α-cristobalite SiO2(101) with 4.9 single silanols per nm², band of the symmetric N-C stretch of CH3 bonded to N (mixed with the rock of CH3 bonded to N; 2 modes per cell) at the reacting site before the step O-Hf(C5H5)(NMe2)2* → O-HfH(C5H5)(NMe2)* + MeN=CH2 (earlier: HfCp(NMe2)3 binds at O-H and loses NMe2 as HNMe2), 1.6 nm² cell | GGA-PBEsol (remark: such values missed their lab check in r2SCAN+rVV10) | intensity-weighted band centre (harmonic): 938 1/cm
wurtzite CaO, at equilibrium lattice parameters | LDA (remark: not checked against measurements; the wurtzite cell's phonons weren't tested) | energy relative to the rock-salt phase: 222.0 meV per formula unit
electron-attachment-induced cleavage of vapor-phase RuO2Br2 into neutral RuOBr2 and the atomic oxygen anion | CCSD(T)//ωB97X-D3(BJ) (remark: not checked against measurements; some of this molecule's thresholds have a large triples correction; a ground state's spin is unsure; spin-contaminated) | minimum energy thermochemically required for the reaction at 0 K: 2.67 eV
beta-Si3N4, V(N)-P(Si) pair, charge +2, on the N site with 3 Si at 1.73 to 1.74 Å, atom: N with 1 P at 1.72 Å and 2 Si at 1.77 to 1.80 Å, 1.7 Å from the defect | HSE06 ΔSCF on r2SCAN geometries (remark: such values missed their lab check) | N 1s core-level shift relative to the same site in the perfect crystal: 1.45 eV | N 1s core-level shift with respect to the site-averaged pristine bulk value: 1.55 eV
a-InGaZnO4 surface with an areal OH density of 6.9 × 10¹⁴ cm⁻², reaction O-InMe(dmp)* + H2O → O-In(OH)(dmp)* + CH4 (co-reactant's ligand exchange; following O-H* + InMe2(dmp) → O-InMe(dmp)* + CH4; the grafted In is bonded to two O of the surface; dmp = 3-dimethylaminopropyl), lateral cell size 1.16 nm² | HSE06-D3(BJ)//r2SCAN+rVV10 (remark: r2SCAN+rVV10 missed its lab check on barriers; one patch of a glass that a learned potential made; the barrier may be largely the molecule's release from another site) | forward barrier from the adsorbed state: 1.55 eV | ΔE‡ relative to separated reactants: 0.75 eV | reverse activation energy relative to the adsorbed products: 1.53 eV
Ir/Ru(0001) (single adatom, 3% biaxial compression) | r2SCAN+rVV10 (remark: this method missed its lab check on metal adatoms) | adatom adsorption energy E_ads (gas-phase atom as zero, negative if bound): -5.841 eV
H3O⁺-mediated Si–N bond hydrolysis in Si(CH2SiH3)(OH)2–NHSiH3 (SiCN cluster model) in aqueous solution, with 3 extra explicit water molecules and 1 M etchant, via an associative route | ωB97M-V/SMD//B3LYP-D4 (remark: this method missed its lab check; ωB97M-V's Si-N barriers are far below those from measured etch rates) | activation free energy at 25 °C (largest rise from the reactants or any earlier minimum): 44.9 kJ mol⁻¹ | log₁₀(k_TST/s⁻¹) per bond (25 °C, [etchant] = 1 M): 4.9 | per-bond log_10(k_TST/L mol⁻¹ s⁻¹) at 25 °C in the dilute limit: 4.9
Si-N bond-breaking reaction in wet etching of silicon nitride by aqueous HF plus H3O⁺ (cluster model Si(NHSiH3)2F-NHSiH3), 3 additional explicit water molecules, 1 M preassociated etchant, associative pathway | ωB97M-V/SMD//B3LYP-D4 (remark: this method missed its lab check; ωB97M-V's Si-N barriers are far below those from measured etch rates) | activation free energy at 25 °C (largest rise from the reactants or any earlier minimum): 36.3 kJ mol⁻¹ | common logarithm of the transition-state theory (TST) rate per bond per second with 1 molar pre-associated etchant at 25 °C: 6.4
TaC [Fm-3m, No. 225], Cl randomly substituted for C, 5.8 defects per 100 lattice sites, i.e. 12% of the C sublattice, static lattice, directionally averaged | LDA + Kubo-Greenwood on PBEsol geometries (remark: not checked against measurements) | residual resistivity ρ_0: 75.6 μΩ·cm | concentration-normalised residual resistivity of the defects: 13 μΩ cm per % of sites
first transition state in the aqueous cleavage of the Ga-P bond of Ga(OH)2(H2O)-PH2 (a cluster model of GaP) by acid hydrolysis with H3O⁺, 3 further explicit waters, etchant at 1 mol/L, hydrolysis; at this point: H transfer | ωB97M-V/SMD//B3LYP-D4 | Wiberg bond index (WBI) for the Ga-P bond to the departing group: 0.80 | IAO partial charge of the central Ga: 1.20 e | charge of the departing P atom in the intrinsic atomic orbital basis: 0.04 e
process RuI(CO)2(g) + e⁻ → Ru(CO)2(g) + I⁺(g) + 2e⁻ | PBE0-D3(BJ)//ωB97X-D3(BJ) (remark: not checked against measurements; includes a large, rough spin-orbit shift) | minimum energy thermochemically required for the reaction at 0 K: 13.29 eV
SiC [F-43m, No. 216], stretched along [111], otherwise unconstrained | r²SCAN | lowest phonon frequency at 12.5% tensile strain (small-supercell wavevectors, translational modes excluded, negative if imaginary): 8.26 THz
gaseous Ge(OMe)2, name: dimethoxogermanium | binary-encounter-Bethe (BEB) theory on Hartree-Fock orbitals with an ωB97M-V threshold (remark: not checked against measurements) | Maxwellian EII rate coefficient at kT_e = 2 eV: 2.3e-16 m³/s | Maxwellian EII rate coefficient at kT_e = 3 eV: 2e-15 m³/s | Maxwellian EII rate coefficient at kT_e = 5 eV: 1.3e-14 m³/s | Maxwellian EII rate coefficient at kT_e = 10 eV: 7.4e-14 m³/s
gaseous RuI, name: ruthenium monoiodide | binary-encounter-Bethe (BEB) theory on Hartree-Fock orbitals with an ωB97M-V threshold (remark: not checked against measurements; Hartree-Fock's electronic state may differ from DFT's) | total electron ionization cross section at 50 eV: 11.7 Å² | total electron ionization cross section at 70 eV: 11.6 Å² | total electron ionization cross section at 100 eV: 10.8 Å² | total electron ionization cross section at 200 eV: 8.14 Å² | total electron ionization cross section at 500 eV: 4.66 Å² | total electron ionization cross section at 1000 eV: 2.80 Å²
BAs [F-43m, No. 216], silicon on a boron site at a coherent twin boundary (CTB) on (111), rotational twin, +1 charge state, energy zero at its bulk site on the lower-energy side of the polar interface | r2SCAN (VASP) (remark: not checked against measurements; uncertain by about 0.005 eV from the potential step across the fault) | E_site (hexagonal stacking, 1.1 Å from the fault midplane toward the anion face): -0.059 eV | E_site at d = 1.7 Å from the fault center (cation-face side, cubic layer): -0.011 eV | relative defect energy ΔE at a cubic (k) site 3.8 Å from the fault mid-plane towards the anion-polar face: -0.005 eV | E_site at d = 4.5 Å from the fault center (cation-face side, cubic layer): 0.025 eV | relative defect energy ΔE at a cubic (k) site 6.6 Å from the fault mid-plane towards the anion-polar face: -0.001 eV
pristine (0001) facet of α-phase Al2O3, surface Al atom (bonded to 6 O; 1.3 Å below the surface's top heavy atom; one of 7 alike) | r2SCAN ΔSCF on r2SCAN+rVV10 geometries | Al 2p3/2 core-level shift with respect to the substrate line: -0.04 eV | initial-state Al 2p3/2 chemical shift referenced to the substrate signal: -0.21 eV | core-hole screening contribution to the Al 2p3/2 BE shift relative to the substrate signal: 0.17 eV
gas-phase bond fission of AsOF yielding AsF + O | B2GP-PLYP-D3(BJ)//ωB97X-D3(BJ) (remark: not checked against measurements) | BDE at 0 K: 5.51 eV
fluorine-terminated m-HfO2(-111) with a F surface density of 18.3 nm⁻², reaction Hf(NH2)2* + 2 F* → Hf vacancy + HfF2(NH2)2(g) at a top Hf atom (originally bonded to already come out onto the surface, 6.3 Å from its site, and has 6 F), 1.31 nm² supercell with the surface rebuilt | r2SCAN+rVV10 (remark: not checked against measurements; the surface has many rebuilt forms, and lower ones may exist; the surface is metastable, as it has a lower form) | desorption energy (E_des) of the etch product: 3.63 eV
a single Ni adatom at a close-packed step of Mo(110) | GGA-PBEsol (remark: the same calculation in r2SCAN+rVV10 missed its lab check on metal adatoms) | adsorption energy at the step foot, relative to the free atom (negative = bound): -5.714 eV
amorphous In-Ga oxide (In:Ga = 3:1), O atom (bonded to 4 In at 2.07 to 2.60 Å), defect-free, quenched sample 2 | LAK on r2SCAN geometries (remark: such values missed their lab check; a learned potential made the glass; the sign means little, as η is near 1) | oxygen-17 quadrupolar coupling C_Q: -2.82 MHz
H-covered Si(001)-2×1, strained by −3.0% in its plane, reaction H* + H* → H2(g) (recombinative desorption) at the two atoms of one dimer (Si-H and Si-H), 2.22 nm² cell | r2SCAN+rVV10 | transition-state interatomic distance of the H–H bond made in the reaction: 0.99 Å | TS bond length of the shorter of the two Si–H bonds that are cleaved: 1.67 Å | TS bond length of the longer of the two Si–H bonds that are cleaved: 2.10 Å | lower bound on the TS imaginary frequency: 924 1/cm
bare C54-TiSi2(001), C atom (bonded to 2 H, C and S) of intact adsorbed EtSH, coverage 0.64 per nm² | r2SCAN on r2SCAN+rVV10 geometries (remark: the thin slab distorts; the surface is metastable, as it has a lower form) | ground-state Bader charge of C: -0.09 e | Bader charge on C in the core-hole state, including the charge of the hole: -1.07 e | ΔN_Bader of the adsorbate (core-hole state minus ground state, overestimates charge transfer): 0.63
Al2Lu [Fd-3m, No. 227], V(Al) center | PBEsol + dilute-defect thermodynamics (remark: the same calculation in r2SCAN missed its lab check on diffusion in compounds) | effective formation energy at 300 °C in the stoichiometric crystal: 1.61 eV | effective defect formation energy E_f,eff from the local Arrhenius slope of concentration at 300 °C, off-stoichiometric with 0.2 at.% excess Al: 2.11 eV | effective defect formation energy E_f,eff from the local Arrhenius slope of concentration at 300 °C, off-stoichiometric with 0.2 at.% excess Lu: 1.11 eV
ZnSe, Sn(Se) center | HSE06 | E_ZPL (electron capture, initial charge +1): 1.43 eV | lattice relaxation energy for electron capture by the +1 charge state: 0.68 eV | mean phonon energy of the q → q − 1 electron-capture transition with q = +1: 16 meV | Huang–Rhys factor (lower bound) for electron capture in the +1 charge state: 43.3 | classical electron capture barrier ΔE_b (initial charge +1): 0.20 eV | PL peak position for radiative electron capture by the +1 charge state: 0.75 eV
bare copper(111), reaction Hf(NMe2)4 → Hf(NMe2)3* + NMe2* (Hf(NMe2)4 = tetrakis(dimethylamido)hafnium) at a full inhibitor layer of butylamine (bound by BuNH2 → C4H10N* + ½ H2; 6.1 per nm²), less one molecule per cell,, A = 1.48 nm², P = 10 Pa | transition-state theory on r2SCAN+rVV10 (remark: not checked against measurements; a surface atom is drawn up, over an unknown barrier; from a constrained structure, not a true saddle; the inhibitors move aside, over an unknown barrier; with estimated vibrations) | log10 of the pre-exponential factor for the reaction from the adsorbed state in s⁻¹ at 250 °C: 9.9 | log10 of the forward rate constant from the adsorbed state (s⁻¹) at 250 °C: -28.9
monoclinic ZrO2 [P2_1/c, No. 14], substitutional vanadium on the Zr site, charge +1, atom: Zr with 7 O at 2.04 to 2.34 Å, 3.9 Å from the defect | PBEsol ΔSCF on r2SCAN geometries (remark: such values missed their lab check, which had only other elements) | Zr 3d core-level shift relative to the perfect crystal: 0.37 eV
bare TiN(100), reaction IMe → C5H7N2* + H* (by C-H scission, with the H going to the surface's N; IMe = 1,3-dimethylimidazol-2-ylidene), 1.16 nm² cell | r2SCAN+rVV10 | d_TS(H–N) of the bond formed in the reaction: 1.24 Å | C–H separation at the saddle point for the bond that breaks: 1.51 Å | lower limit of the transition-state imaginary frequency: 1126 1/cm
Si-doped m-HfO2 (P21/c), 6.25 cat% Si, in-plane cell vectors of the polar phase's (001) plane scaled by -1% biaxial strain, own orientation of lowest energy, one special quasi-random Hf30Si2O64 cell | r²SCAN (remark: not checked against measurements; the monoclinic phase is strongly distorted) | mean static dielectric constant at fixed strain: 18.3 | static permittivity normal to the film at fixed strain, with its long axis along the film's normal and its twofold axis in the film's plane: 16.4 | direction-averaged optical permittivity: 4.46 | smallest principal component of the clamped static dielectric tensor: 15.5 | intermediate principal value of the clamped static dielectric tensor: 17.2 | highest principal component of the static clamped-strain permittivity: 22.1
zb-AlN:Ca,Zr with Ca on 16.7% and Zr on 16.7% of cation sites, σ = 0, single SQS configuration, Al32Ca8Zr8N48 | GGA-PBEsol (remark: not checked against measurements) | unit-cell edge length a: 4.607 Å
Ge–La pair (neutral atoms, isolated), lowest-lying state found, central collision (b = 0), energy in the centre-of-mass frame | scalar-relativistic CCSD(T) (remark: not checked against measurements; less sure, as one determinant describes the pair poorly) | minimum interatomic separation R_min in a collision at 10 eV: 1.717 Å | minimum interatomic separation R_min in a collision at 30 eV: 1.478 Å
Si(001)-(2×1):H with a single Ge atom directly beneath the reaction site, reaction BH3(g) + H* → BH2* + H2(g) (exchange with a surface group; the two bonds swap partners) at a surface Si atom, lateral cell area of 2.36 nm² | r2SCAN+rVV10 (remark: not checked against measurements; other bonds change too) | E(separated products) − E(separated reactants): -0.16 eV
interstitial H near the interface of nitrided SiO2 on the polar faces of 4H-SiC, 3.5 Å into the amorphous SiO2 from interface 1, the Si face, (0001), of 4H-SiC against nitrided SiO2, bonded to 1 C at charge +1, bonded to 1 Si at charge -1, Fermi level at the VBM of 4H-SiC, against H2 molecules | r²SCAN (remark: one site in one model; not checked against measurements) | ΔH_f (q = 0): 2.27 eV